Computed values

Within GFN1-xTB (tight binding), hexagonal diamond Si is found to have a calculated minimum direct band gap of 0.865 eV. When Si (Fd-3m) is measured, the smallest direct gap is 3.5 eV (298 K, at zone centre).
ZrSnS4 [P-3m1] was studied in rev-vdW-DF2, where its calculated minimum direct band gap equals 1.487 eV.
Sc2InGaN4 [Pmm2] ((001)-plane biaxial strain: -0.5%) was studied in DFT (LDA), where its calculated minimum direct band gap equals 1.543 eV.
Zr2SnSiO8 [Pmmm] (same cell size and shape as Ge2SnSiO8) was studied in DFT-HSE06, where its calculated minimum direct band gap equals 3.658 eV.